Calculated properties

1. In4PAs2Sb (P3m1), ordered P3m1 structure with 20% unlike-atom pairs: r²SCAN lattice constant a 4.351 Å, lattice constant c 14.35 Å, density 5.378 g/cm³, mean distance to the nearest neighbour 2.642 Å
2. indium scandium aluminum nitride (InSc2AlN4) (I-4m2): r²SCAN lattice constant a 4.499 Å, lattice constant c 8.778 Å, density 5.378 g/cm³, mean distance to the nearest neighbour 2.136 Å
3. rock-salt RbCl (Fm-3m), at 0.5 GPa: r²SCAN lattice constant a 6.551 Å, density 2.857 g/cm³, mean distance to the nearest neighbour 3.275 Å, shortest distance from Cl to its first shell of neighbours 3.275 Å, longest distance from Cl to its first shell of neighbours 3.275 Å, change in volume -2.714 % [measured: RbCl (NaCl type (B1), Fm-3m) at ambient pressure: a = 6.56 Å; RbCl (cubic, Fm-3m) at ambient pressure: density = 2.76 g/cm³ (298 K)]
4. zirconium titanium nitride (Zr2TiN3) (P-3m1), (0001)-plane biaxial strain: -1%: PBEsol lattice constant a 3.117 Å, lattice constant c 7.747 Å, density 6.937 g/cm³, mean distance to the nearest neighbour 2.199 Å, shortest distance from Ti to its first shell of neighbours 2.149 Å, longest distance from Ti to its first shell of neighbours 2.149 Å
5. CoNi2Si6 (I4/mmm), at 4.5 GPa: PBEsol lattice constant a 3.754 Å, lattice constant c 15.87 Å, density 5.122 g/cm³, mean distance to the nearest neighbour 2.284 Å
6. intermetallic InGa2Bi3 (P3m1): PBE lattice constant a 4.644 Å, lattice constant c 11.45 Å, density 6.839 g/cm³, mean distance to the nearest neighbour 2.818 Å, shortest distance from Bi to its first shell of neighbours 2.788 Å, longest distance from Bi to its first shell of neighbours 2.954 Å
7. Sn2Si2CGe3 (R3m): r²SCAN lattice constant a 3.948 Å, lattice constant c 39.21 Å, density 4.927 g/cm³, mean distance to the nearest neighbour 2.370 Å
8. Mo2SeTe3, nanosheet: PBE lattice constant a 3.487 Å, lattice constant b 6.034 Å, mean distance to the nearest neighbour 2.638 Å, height between the outermost atoms 3.688 Å, shortest distance from Te to its first shell of neighbours 2.720 Å, longest distance from Te to its first shell of neighbours 2.736 Å
9. hexagonal sodium antimonide (P6_3/mmc), (0001)-plane biaxial strain: -0.75%: PBEsol lattice constant a 5.264 Å, lattice constant c 9.447 Å, density 2.794 g/cm³, mean distance to the nearest neighbour 3.092 Å, shortest distance from Sb to its first shell of neighbours 3.039 Å, longest distance from Sb to its first shell of neighbours 3.425 Å [measured: unstrained Na3Sb (DO18, P63/mmc): a = 5.37, c = 9.52 Å; unstrained Na3Sb (Na3As type, P63/mmc): density = 2.67 g/cm³]
10. yttrium chromium cobalt oxide (YCr3Co4O12) (Im-3): PBE+U lattice constant a 7.240 Å
11. TiPbCSn (P3m1), at 2 GPa: PBEsol lattice constant a 3.368 Å, lattice constant c 16.18 Å, density 8.059 g/cm³, mean distance to the nearest neighbour 2.378 Å, shortest distance from Sn to its first shell of neighbours 2.108 Å, longest distance from Sn to its first shell of neighbours 2.122 Å
12. intermetallic Zr2PtNiSn2 (R3m): PBE lattice constant a 4.444 Å, lattice constant c 21.77 Å, density 9.012 g/cm³, mean distance to the nearest neighbour 2.680 Å
13. molybdenum vanadium sulfide (MoVS4) (P-6m2), uniaxially strained by -1% along [1-100]: rev-vdW-DF2 lattice constant a 3.142 Å, lattice constant c 12.09 Å, density 4.393 g/cm³, mean distance to the nearest neighbour 2.371 Å, shortest distance from V to its first shell of neighbours 2.343 Å, longest distance from V to its first shell of neighbours 2.351 Å
14. indium gallium antimonide (InGaSb2) (C222): PBEsol lattice constant a 3.167 Å, lattice constant b 23.68 Å, lattice constant c 7.940 Å, density 7.161 g/cm³, mean distance to the nearest neighbour 2.876 Å, shortest distance from Ga to its first shell of neighbours 2.839 Å
15. Sn3S2Se4 (R3), under 1.5 GPa pressure: PBE+D3(BJ) lattice constant a 6.514 Å, lattice constant c 17.29 Å, density 5.772 g/cm³, mean distance to the nearest neighbour 2.644 Å, shortest distance from S to its first shell of neighbours 2.601 Å, longest distance from S to its first shell of neighbours 2.605 Å
16. lanthanum yttrium aluminum oxide (LaYAl2O6) (Imm2): r²SCAN lattice constant a 5.297 Å, lattice constant b 7.481 Å, lattice constant c 5.318 Å, density 5.954 g/cm³, mean distance to the nearest neighbour 1.983 Å
17. Ga3Al2P4As (Cm): PBEsol lattice constant a 12.89 Å, lattice constant b 3.887 Å, lattice constant c 9.514 Å, density 3.700 g/cm³, mean distance to the nearest neighbour 2.367 Å, β of the conventional cell 119.5 °
18. GST124 (GeSb2Te4) (R-3m): PBEsol lattice constant a 4.246 Å, lattice constant c 38.83 Å, density 6.793 g/cm³, mean distance to the nearest neighbour 2.982 Å, shortest distance from Te to its first shell of neighbours 2.933 Å, longest distance from Te to its first shell of neighbours 3.244 Å [measured: a = 4.25, c = 41 Å (trigonal), density = 6.467 g/cm³ (stable, layered, calculated from lattice parameters)]
19. tungsten molybdenum sulfide (WMo3S8) (P-6m2), (0001)-plane biaxial strain: +2%: PBE+D3(BJ) lattice constant a 3.212 Å, lattice constant c 24.01 Å, density 5.636 g/cm³, mean distance to the nearest neighbour 2.415 Å, shortest distance from S to its first shell of neighbours 2.413 Å, longest distance from S to its first shell of neighbours 2.420 Å
20. intermetallic FeRuCo2Ni2 (Pm), uniaxially strained by +2% along [010]: PBE lattice constant a 4.369 Å, lattice constant b 2.589 Å, lattice constant c 6.192 Å, density 9.300 g/cm³, mean distance to the nearest neighbour 2.508 Å, shortest distance from Fe to its first shell of neighbours 2.536 Å
21. In2Sb2SeTe5 (Cm): PBE+D3(BJ) lattice constant a 19.59 Å, lattice constant b 4.225 Å, lattice constant c 7.284 Å, density 6.612 g/cm³, mean distance to the nearest neighbour 2.915 Å, β of the conventional cell 97.49 °
22. hafnium zirconium titanium telluride (HfZrTiTe6) (P3m1), (0001)-plane biaxial strain: +1.5%: PBE+D3(BJ) lattice constant a 3.873 Å, lattice constant c 19.31 Å, density 7.172 g/cm³, mean distance to the nearest neighbour 2.846 Å, shortest distance from Hf to its first shell of neighbours 2.868 Å, longest distance from Hf to its first shell of neighbours 2.868 Å
23. gallium aluminum oxide (GaAlO3) (R3c): PBEsol lattice constant a 4.890 Å, lattice constant c 13.20 Å, density 5.273 g/cm³, mean distance to the nearest neighbour 1.885 Å, shortest distance from Al to its first shell of neighbours 1.878 Å, longest distance from Al to its first shell of neighbours 1.969 Å
24. indium gallium aluminum antimonide (In2GaAlSb4) (R3m), (0001)-plane biaxial strain: +1%: PBEsol lattice constant a 4.525 Å, lattice constant c 43.59 Å, density 5.242 g/cm³, mean distance to the nearest neighbour 2.710 Å, shortest distance from In to its first shell of neighbours 2.794 Å, longest distance from In to its first shell of neighbours 2.826 Å